Computed values

According to LAK on r2SCAN geometries, GaAs (F-43m) with Si on 6.25% of the As sites (1.4×10²¹ cm⁻³) (periodic array of neutral dopants, at the undoped r2SCAN lattice, no spin-orbit coupling) (remark: not checked against measurements) has a number of free holes per dopant of 1. At the TASK on r2SCAN geometries level, SiGe (space group F-43m) doped with 3.7×10²⁰ cm⁻³ Al occupying 1.56% of the Si sublattice (ordered alloy, periodically repeated neutral dopants, lattice constants fixed at the undoped r2SCAN values, no SOC) (remark: not checked against measurements) shows a number of free holes per dopant of 1. At the r²SCAN level, InAs (F-43m) with Cd on 3.7% of the In sites (6.6×10²⁰ cm⁻³) (periodic array of neutral dopants, at the undoped r2SCAN+rVV10 lattice, no spin-orbit coupling) (remark: not checked against measurements) shows a number of free holes per dopant of 1. According to LAK on r2SCAN geometries, InP (space group F-43m) doped with 7.3×10²⁰ cm⁻³ Cd occupying 3.7% of the In sublattice (periodic impurity array (q = 0), undoped r2SCAN+rVV10 latt. params., w/o SOC) (remark: not checked against measurements) has a number of free holes per dopant of 1. According to HSE06 on r2SCAN+rVV10 geometries, 2H-WS2:Ta (P63/mmc, 12.5% W-site substitution, [Ta] = 2.3×10²¹ cm⁻³) (layered bulk crystal, periodic neutral dopants, pristine r2SCAN+rVV10 cell, no SOC) (remark: not checked against measurements) has a number of free holes per dopant of 1 and a computed band gap of the undoped host of 1.576 eV. At the TASK on r2SCAN+rVV10 geometries level, V-substituted 2H-WS2 (P63/mmc, 2% of W replaced, N_V = 3.7×10²⁰ cm⁻³) (layered bulk crystal, periodic neutral dopants, pristine r2SCAN+rVV10 cell, no SOC) (remark: not checked against measurements) shows a number of free holes per dopant of 1. At the TASK on r2SCAN geometries level, heavily Al-doped Si3Ge (P-4m2) with 2.08% substitution on the Si sublattice (7.5×10²⁰ cm⁻³) (ordered alloy, periodic array of neutral dopants, site beside 2 Si and 2 Ge, at the undoped r2SCAN lattice, site symmetry mm2, no spin-orbit coupling) (remark: not checked against measurements; another form is close in energy, and other methods may prefer it) shows a number of free holes per dopant of 1. According to TASK on r2SCAN geometries, Si (Fd-3m) with Al on 3.12% of the Si sites (1.5×10²¹ cm⁻³) (periodic array of neutral dopants, at the undoped r2SCAN lattice, no spin-orbit coupling) (remark: not checked against measurements) has a number of free holes per dopant of 1. According to r²SCAN, the F-43m phase of SiGe with Tl-for-Ge substitution at 6.25% of the Ge positions (doping level 1.5×10²¹ cm⁻³) (ordered alloy, periodically repeated neutral dopants, lattice constants fixed at the undoped r2SCAN values, no SOC) (remark: not checked against measurements) has a number of free holes per dopant of 1. At the LAK on r2SCAN+rVV10 geometries level, 2H-MoTe2 (P63/mmc) with a substitutional As_Te density of 5.4×10²⁰ cm⁻³ (2.08% of the Te sublattice) (layered bulk crystal, periodic neutral dopants, pristine r2SCAN+rVV10 cell, no SOC) (remark: not checked against measurements) shows a number of free holes per dopant of 1. According to TASK on r2SCAN geometries, zinc-blende SiC (3C, F-43m) containing 4.5×10²⁰ Al atoms/cm³ in place of 0.926% of the Si atoms (periodic dopants in charge state q = 0, undoped lattice parameters from r2SCAN, w/o SOC) (remark: not checked against measurements) has a number of free holes per dopant of 1. According to LAK on r2SCAN+rVV10 geometries, 2H-WSe2 (P63/mmc) with a substitutional Ta_W density of 6.7×10²⁰ cm⁻³ (4.17% of the W sublattice) (layered bulk crystal, periodic neutral dopants, pristine r2SCAN+rVV10 cell, no SOC) (remark: not checked against measurements) has a number of free holes per dopant of 1. At the r²SCAN level, InAs (space group F-43m) doped with 5.6×10²⁰ cm⁻³ Cd occupying 3.12% of the In sublattice (periodic impurity array (q = 0), undoped r2SCAN+rVV10 latt. params., w/o SOC) (remark: not checked against measurements) shows a number of free holes per dopant of 1. At the LAK on r2SCAN+rVV10 geometries level, 2H-WSe2 (P63/mmc) with a substitutional Ta_W density of 3.2×10²⁰ cm⁻³ (2% of the W sublattice) (layered bulk crystal, periodic neutral dopants, pristine r2SCAN+rVV10 cell, no SOC) (remark: not checked against measurements) shows a number of free holes per dopant of 1. At the r²SCAN level, heavily Ga-doped Si3Ge (P-4m2) with 1.04% substitution on the Si sublattice (3.8×10²⁰ cm⁻³) (ordered alloy, periodic array of neutral dopants, site beside 2 Si and 2 Ge, at the undoped r2SCAN lattice, site symmetry mm2, no spin-orbit coupling) (remark: not checked against measurements; another form is close in energy, and other methods may prefer it) shows a number of free holes per dopant of 1. At the r²SCAN level, the F-43m phase of SiGe with Al-for-Ge substitution at 6.25% of the Ge positions (doping level 1.5×10²¹ cm⁻³) (ordered alloy, periodically repeated neutral dopants, lattice constants fixed at the undoped r2SCAN values, no SOC) (remark: not checked against measurements) shows a number of free holes per dopant of 1. At the r2SCAN on r2SCAN+rVV10 geometries level, 2H-MoSe2 (P63/mmc) with a substitutional Nb_Mo density of 5.0×10²⁰ cm⁻³ (3.12% of the Mo sublattice) (layered bulk crystal, periodic neutral dopants, pristine r2SCAN+rVV10 cell, no SOC) (remark: not checked against measurements) shows a number of free holes per dopant of 1. According to TASK on r2SCAN+rVV10 geometries, 2H-WSe2 (P63/mmc) with Ta on 12.5% of the W sites (2.0×10²¹ cm⁻³) (bulk layered crystal, periodic array of neutral dopants, at the undoped r2SCAN+rVV10 lattice, no spin-orbit coupling) (remark: not checked against measurements) has a number of free holes per dopant of 1. According to HSE06 on r2SCAN+rVV10 geometries, V-substituted 2H-WS2 (P63/mmc, 4.17% of W replaced, N_V = 7.7×10²⁰ cm⁻³) (layered bulk crystal, periodic neutral dopants, pristine r2SCAN+rVV10 cell, no SOC) (remark: not checked against measurements) has a number of free holes per dopant of 1 and a computed band gap of the undoped host of 1.576 eV. At the r2SCAN on r2SCAN+rVV10 geometries level, 2H-WSe2 (P63/mmc) with As on 2.08% of the Se sites (6.7×10²⁰ cm⁻³) (bulk layered crystal, periodic array of neutral dopants, at the undoped r2SCAN+rVV10 lattice, no spin-orbit coupling) (remark: not checked against measurements) shows a number of free holes per dopant of 1. At the HSE06 on r2SCAN+rVV10 geometries level, 2H-WS2 (P63/mmc) with V on 12.5% of the W sites (2.3×10²¹ cm⁻³) (bulk layered crystal, periodic array of neutral dopants, at the undoped r2SCAN+rVV10 lattice, no spin-orbit coupling) (remark: not checked against measurements) shows a number of free holes per dopant of 1 and a computed band gap of the undoped host of 1.576 eV. At the LAK on r2SCAN geometries level, boron-doped 4H-SiC (P6_3mc) with [B_Si] = 3.8×10²⁰ cm⁻³ (0.781% of that sublattice) (periodic supercell, dopant charge state q = 0, h site next to 4 C, undoped r2SCAN cell parameters, site point group 3m, SOC not included) (remark: not checked against measurements; another form is close in energy, and other methods may prefer it) shows a number of free holes per dopant of 1. At the LAK on r2SCAN geometries level, InAs (space group F-43m) doped with 2.8×10²⁰ cm⁻³ Be occupying 1.56% of the In sublattice (periodic impurity array (q = 0), undoped r2SCAN+rVV10 latt. params., w/o SOC) (remark: not checked against measurements) shows a number of free holes per dopant of 1. According to LAK on r2SCAN geometries, the F-43m phase of InP with Si-for-P substitution at 6.25% of the P positions (doping level 1.2×10²¹ cm⁻³) (periodic impurity array (q = 0), undoped r2SCAN+rVV10 latt. params., w/o SOC) (remark: not checked against measurements) has a number of free holes per dopant of 1. According to TASK on r2SCAN geometries, Si (Fd-3m) substitutionally doped with 1.5×10²¹ cm⁻³ Tl (3.12 at.%) (periodic dopants in charge state q = 0, undoped lattice parameters from r2SCAN, w/o SOC) (remark: not checked against measurements) has a number of free holes per dopant of 1. According to LAK on r2SCAN geometries, InP (F-43m) with Mg on 3.12% of the In sites (6.1×10²⁰ cm⁻³) (periodic array of neutral dopants, at the undoped r2SCAN+rVV10 lattice, no spin-orbit coupling) (remark: not checked against measurements) has a number of free holes per dopant of 1. At the LAK on r2SCAN geometries level, 4H-SiC (P63mc) with Ga on 2.78% of the Si sites (1.3×10²¹ cm⁻³) (periodic array of neutral dopants, site beside 4 C (hexagonal), at the undoped r2SCAN lattice, site symmetry 3m, no spin-orbit coupling) (remark: not checked against measurements; another form is close in energy, and other methods may prefer it) shows a number of free holes per dopant of 1. At the TASK on r2SCAN geometries level, 3C-SiC (F-43m) with Al on 3.7% of the Si sites (1.8×10²¹ cm⁻³) (periodic array of neutral dopants, at the undoped r2SCAN lattice, no spin-orbit coupling) (remark: not checked against measurements) shows a number of free holes per dopant of 1. At the r²SCAN level, SiGe (space group F-43m) doped with 2.2×10²⁰ cm⁻³ B occupying 0.926% of the Si sublattice (ordered alloy, periodically repeated neutral dopants, lattice constants fixed at the undoped r2SCAN values, no SOC) (remark: not checked against measurements) shows a number of free holes per dopant of 1. According to TASK on r2SCAN geometries, GaN (hexagonal, P63mc) with 2.78% Mg occupancy on the Ga site (1.2×10²¹ cm⁻³) (periodic dopants in charge state q = 0, undoped lattice parameters from r2SCAN, w/o SOC) (remark: not checked against measurements) has a number of free holes per dopant of 1. At the r²SCAN level, hexagonal SiC (4H, P6₃mc) with 1.0×10²¹ Al atoms/cm³ occupying 2.08% of the Si positions (periodic supercell, dopant charge state q = 0, h site next to 4 C, undoped r2SCAN cell parameters, site point group 3m, SOC not included) (remark: not checked against measurements; another form is close in energy, and other methods may prefer it) shows a number of free holes per dopant of 1. At the TASK on r2SCAN geometries level, heavily doped Si (Fd-3m) with Al substituting for 1.56% of the host atoms (7.7×10²⁰ cm⁻³) (periodic dopants in charge state q = 0, undoped lattice parameters from r2SCAN, w/o SOC) (remark: not checked against measurements) shows a number of free holes per dopant of 1.